First-principles data

1. Σ = 3 [1-10] (55-1)//(117) asymmetrical tilt boundary in NaCl-type TaC: r2SCAN (remark: not checked against measurements; a lower structure may exist) separation energy 3.95 J/m^2
2. HfO2, tetragonal, S.G. P42/nmc, cation sites 6.25% In and 6.25% Nb, fully relaxed, single Hf28In2Nb2O64 SQS: LDA (remark: the same calculation in r2SCAN+rVV10 missed its lab check; the tetragonal cell is distorted, and is tetragonal only on average) relative energy with respect to the ferroelectric Pca2_1 phase 61.1 meV per formula unit
3. polar o-phase (Pca21) ZrO2 (101) film with 8 layers of metal ions and vacuum on both sides, c as the polar axis, negative surface decorated with H⁺ and positive surface with OH⁻, 3 of each per 1×2 cell of area 74 Å²: r2SCAN+rVV10 (remark: not checked against measurements) average bond length in cation layer 1 from the positive polar surface 2.109 Å, average bond length in cation layer 2 from the positive polar surface 2.167 Å, average bond length in cation layer 3 from the positive polar surface 2.178 Å, average bond length in cation layer 4 from the positive polar surface 2.154 Å, average bond length in cation layer 5 from the positive polar surface 2.149 Å, average bond length in cation layer 6 from the positive polar surface 2.145 Å
4. hydroxylated (0001) surface of α-Al2O3 with a bridging OH density of 15.3 nm⁻², surface O atom (bonded to H and 2 Al, and to Zr of the adsorbate; donating 2 H bonds to O; level with the adsorbate-free surface's top heavy atom; one of 3 alike) beside intact adsorbed ZrF4, adsorbed at a surface density of 0.73 × 10¹⁴ per cm²: r2SCAN on r2SCAN+rVV10 geometries net Bader charge of the oxygen atom in the ground state -1.49 e, Bader charge on O in the core-hole state, including the charge of the hole -0.93 e, spread of the O 1s initial-state shifts across like atoms (highest minus lowest) 0.23 eV
5. pristine Ru(0001), reaction Ru(C6H6)(chd) → C12H13Ru* + H* (by C-H scission; Ru(C6H6)(chd) = (benzene)(1,3-cyclohexadiene)ruthenium) at a full inhibitor layer of aniline (bound by aniline → C6H6N* + ½ H2; 1.9 per nm²), less one molecule per cell,, 1.57 nm² supercell: rev-vdW-DF2//r2SCAN+rVV10 (remark: not checked against measurements; an unconfirmed saddle) ΔETS (vs. separated reactants) -1.95 eV, activation barrier relative to the adsorbed state 0.44 eV, transition-state energy difference between the inhibited and uninhibited surfaces (inhibited − uninhibited, each at its best site) 0.67 eV
6. tetragonal BaTiO3(001) thin film (space group P4mm) with platinum (001) top and bottom electrodes shorted together, 17 cation planes thick, ending in BaO, at -2% biaxial strain, fcc Pt strained to fit the film, abrupt single-domain model, planes counted from the interface that the polarization points away from: r2SCAN+rVV10 (remark: not checked against measurements) plane-resolved DOS at E = EF in cation plane no. 7 5.3e-07 per eV per cation, plane-resolved DOS at E = EF in cation plane no. 8 4.3e-06 per eV per cation, plane-resolved DOS at E = EF in cation plane no. 9 3.8e-08 per eV per cation, plane-resolved DOS at E = EF in cation plane no. 10 1.6e-06 per eV per cation, plane-resolved DOS at E = EF in cation plane no. 11 3.6e-08 per eV per cation, plane-resolved DOS at E = EF in cation plane no. 12 1.7e-05 per eV per cation
7. rutile GeO2 [P42/mnm], vacancy of Ge next to a vacancy of O, charge -1, spin 1/2, about Cs symmetry, nucleus: Ge with 6 O at 1.78 to 1.95 Å, 3.34 Å from the atom with the most spin, mean of 2 alike: r2SCAN on HSE06 geometries (remark: the isotropic part lacks core polarization) isotropic hyperfine coupling A_iso of the ⁷³Ge nucleus 1.95 MHz, ⁷³Ge anisotropic hf coupling A_aniso (A∥ = A_iso + 2A_aniso) -0.07 MHz
8. OH-terminated amorphous HfO2 (6.7 OH nm⁻²), reaction CH3O3S* + H* → MeSO3H at a full inhibitor layer of methanesulfonic acid (bound by MeSO3H + OH* → CH3SO3* + H2O; 4.2 per nm²), 1.19 nm² supercell: transition-state theory on ωB97M-V//r2SCAN+rVV10 (remark: r2SCAN+rVV10 missed its lab check on layers' densities and losses; a higher saddle may lie on the way; one patch of a glass that a learned potential made) Ea(forward, 250 °C) in the Arrhenius rate law 1.40 eV, log10 of the forward reaction rate constant in s⁻¹, T = 250 °C 0.6
9. Ge [Fd-3m], interstitial K at the extrinsic stacking fault on (111), charge +1, relative to its lowest site in the bulk: HSE06 on r2SCAN geometries (VASP) (remark: not checked against measurements) segregation energy at a site with 10 germanium neighbours, 0.4 Å from the fault centre -0.021 eV, segregation energy at a site with 6 germanium neighbours, 3.3 Å from the fault centre -1.267 eV
10. Ag diffusion within the Σ5 symmetric tilt grain boundary with (310) boundary plane and [001] tilt axis in fcc Cu: PBEsol (remark: the same calculation in r2SCAN missed its lab check) energy of Ag in the substitutional position above its ground-state configuration there 0.00 eV, energy of the Ag_Cu–V_Cu pair relative to the most stable Ag state there 0.61 eV, relative energy of the Ag interstitial or interstitialcy, referenced to the most stable Ag state there 0.26 eV
11. β-Si3N4(0001) (NH2: 6.0 nm⁻², NH: 6.0 nm⁻²), band of the scissor of SiH2 bonded to I and N (one mode per cell) at the reacting site after the step N-H* + SiH2I2 → N-SiH2I* + HI, cell area 1.5 nm²: r2SCAN+rVV10 (remark: such values missed their lab check in r2SCAN+rVV10; the product may have lower forms) harmonic normal-mode frequency 937 1/cm, harmonic freq. (deuterated, H → D) 671 1/cm
12. 4H-SiC(0001):H (one H on every first-layer Si), Hf atom (in Cl3Hf; bonded to 3 Cl, and to Si of the surface) of the adsorbed product of the step Si-H* + HfCl4 → Si-HfCl3* + HCl, adsorbed at a surface density of 1.02 × 10¹⁴ per cm²: r2SCAN ΔSCF on r2SCAN+rVV10 geometries (remark: its lab check passed, but had no case like this; its calibration, in a metal, may not carry over; the product may have lower forms; less sure for a transition metal in a compound) Hf 4f7/2 binding energy (referenced to the vacuum level of the adsorbate-free surface, calibrated to one measured line) 22.28 eV
13. gaseous NbFCl2, name: dichlorofluoroniobium: ωB97X-D3(BJ) net Hirshfeld charge on the Nb atom 0.69 e, net Hirshfeld charge on the F atom -0.24 e, Hirshfeld charge per Cl atom -0.23 e, Hirshfeld ρs(Nb) 1.83, Hirshfeld ρs(F) 0.01, Hirshfeld spin population on each Cl atom 0.08
14. molybdenite (moly disulfide) [#194], point defect Au_Mo: HSE06 (remark: a charge may not be stable; a lower state may be missing) lower limit of the stable charge states -2 e
15. free pair of neutral rhenium and platinum atoms, lowest-lying state found, unrestricted orbitals: scalar-relativistic r2SCAN Nα − Nβ at R = 0.45 Å 1, Nα − Nβ at R = 0.5 Å 3, Nα − Nβ at R = 0.6 Å 3, Nα − Nβ at R = 0.7 Å 5, Nα − Nβ at R = 0.8 Å 5, Nα − Nβ at R = 0.9 Å 5
16. gas-phase dissociation SnCl2(OtBu) → SnCl(OtBu) + Cl: r2SCAN-D4//ωB97X-D3(BJ) (remark: not checked against measurements) bond dissociation energy (BDE) at 0 K 2.06 eV
17. dissociative electron capture by gaseous TeOF to give TeO + F⁻: r2SCAN-D4//ωB97X-D3(BJ) (remark: not checked against measurements) 0 K thermochemical threshold energy 0.42 eV
18. amorphous In-Ga oxide (In:Ga = 2:1), In atom (bonded to 5 O at 2.09 to 2.52 Å), defect-free, quenched sample 2: LAK on r2SCAN geometries (remark: such values missed their lab check, which had only other elements; a learned potential made the glass) ¹¹⁵In C_Q -216 MHz
19. gaseous RhCp(CO)(OH2), name: aqua(carbonyl)(cyclopentadienyl)rhodium: ωB97X-D3(BJ) net Hirshfeld charge on the Rh atom 0.16 e, Cp ligand charge (Hirshfeld) -0.15 e, q_Hirshfeld(CO) -0.18 e, Hirshfeld charge on the aqua ligand 0.18 e
20. MnP-type nickel monosilicide [#62], point defect Cu_Ni: r2SCAN (remark: not checked against measurements) Ω_rel 2.3 Å3, strain derivative of the formation energy under tensile biaxial strain in the (001) plane -51 meV/%, dE_f/dε (uniaxial stress ∥ [100], tensile ε > 0) -5 meV/%
21. amorphous In-Zn oxide (In:Zn = 1:3), O atom (bonded to 4 Zn; 3.63 Å from the defect) at interstitial H (charge -1; as a hydroxyl; nearest metals Zn at 2.4 Å, Zn at 2.4 Å, In at 2.5 Å, In at 2.6 Å and Zn at 3.4 Å): LAK on r2SCAN geometries (remark: such values missed their lab check; a learned potential made the glass; it may ionize in a larger cell; metals trap two of the electrons, and in HSE06 such forms are almost never as stable as charge +1) ¹⁷O quadrupole coupling constant (C_Q) -1.04 MHz
22. RhBe [Pm-3m], r2SCAN structure: r2SCAN ⟨vF⟩ 8.67 ×10⁵ m/s
23. Mo(acac)2(ad) + H(ad) → Mo(acac)(ad) + acacH(ad) on the (110) face of molybdenum, Hacac: acetylacetone (enol), acac: acetylacetonate: rev-vdW-DF2 (remark: this method puts whole depositions too far uphill) reaction energy for separately adsorbed reactants and products 1.55 eV
24. amorphous InGaZnO_x (In/Ga/Zn molar ratio 2/3/1), In atom (neighbours O at 2.09, 2.16, 2.23, 2.25, 2.26 and 2.28 Å; nearest metal Ga at 3.09 Å; 4.36 Å from the defect) at an O vacancy (charge +1; the missing O was bonded to 1 In and 2 Ga; nearest metals Ga at 1.9 Å, In at 2.6 Å, Ga at 2.8 Å, In at 3.2 Å and Ga at 3.5 Å): HSE06 on r2SCAN geometries (remark: not checked against measurements; a learned potential made the glass; it may ionize in a larger cell; this method's Ga and In couplings were 30 to 70% too small in two measured radicals; the isotropic part lacks core polarization; this form is never the stable one in HSE06) ¹¹⁵In isotropic hyperfine coupling constant 168 MHz, A_min(¹¹⁵In) (hyperfine principal value of smallest magnitude) 167 MHz, ¹¹⁵In hyperfine interaction along the principal axis of second-strongest coupling 167 MHz, principal hyperfine parameter Aii of ¹¹⁵In (largest in magnitude) 169 MHz